{"formula": "F in-diffusion at the Mo/Si-terminated tetragonal MoSi2(110) surface", "case": "1.9 F/nm², surface → subsurface (2.15–4.3 Å), most stable sites", "xc": "BEEF-vdW on rescaled rev-vdW-DF2 geometries", "remark": "not checked against measurements; the saddle leads to a state with a displaced host atom", "overall activation barrier Ea (not ZPE-corrected) [eV]": 5.75}
{"formula": "P ingress at the Si-terminated (111) face of TiSi2 (C54)", "case": "a < b < c setting, P coverage 1.5 nm⁻², inward, lowest-energy surface site → lowest-energy site ≤ 2.15 Å deep", "xc": "rev-vdW-DF2", "remark": "not checked against measurements; the clean surface is partly reconstructed; the saddle leads to a state with a displaced host atom", "overall activation barrier Ea (not ZPE-corrected) [eV]": 2.81, "zero-point energy correction to the barrier [eV]": 0}